Computed values

DFT-r2SCAN run on ZnSbF7 [Imma] finished: magnetic moment = 0.00 μB/atom
DFT-r2SCAN run on MoSI [P-1] finished: magnetic moment = 0.00 μB/atom